DFT results

With DFT (PBEsol), we obtain for ordered LiAl0.25Ga0.75O2 (P1) a hole mass (harmonic mean over directions) of 1.227 m_e.

Calculations on CHgMn2 (R-3m) (magnetic configuration: parallel) with PBEsol+SOC yield a computed band gap of 0.00 eV.

Calculations on Al3As2In3P4 (P3m1) ((0001) biaxial strain, ε = +3%) with hybrid DFT (HSE06) yield a computed smallest direct gap of 1.649 eV and a hole mass (harmonic mean over directions) of 0.277 m_e.

With PET-OMAD-S (machine-learned potential), we obtain for Cd2Te7Zn5 (R3m) ((0001) biaxial strain, ε = -0.5%) an energy relative to the unstrained cell of 0.381 meV/atom and a mean in-plane stress, positive in tension of -0.427 GPa.